Simulation summary

Within r2SCAN, against HSE06's band edges, the point defect Na_i in calciotantite (CaTa4O11) is found to have a defect's donor level, below the conduction-band bottom of 0.40 eV and a defect's deepest level, from the nearer band edge of 0.40 eV. Within a hydrogen-like model (on r2SCAN's band mass), the point defect H_i in Ca3SiO (Pnma, orthorhombic) (remark: a hydrogen-like estimate) is found to have a defect's donor level, below the conduction-band bottom of 0.00 eV and a defect's deepest level, from the nearer band edge of 0.00 eV. Within r2SCAN, against HSE06's band edges, the point defect Li_i in monoclinic InTaO4 is found to have a defect's donor level, below the conduction-band bottom of 0.39 eV and a defect's deepest level, from the nearer band edge of 0.39 eV. Within r2SCAN+rVV10, against HSE06's band edges, vanadium on the Ge site in GeSe2 (Fdd2, orthorhombic) is found to have a defect's donor level, below the conduction-band bottom of 2.01 eV, a defect's acceptor level, above the valence-band top of 1.42 eV and a defect's deepest level, from the nearer band edge of 1.07 eV.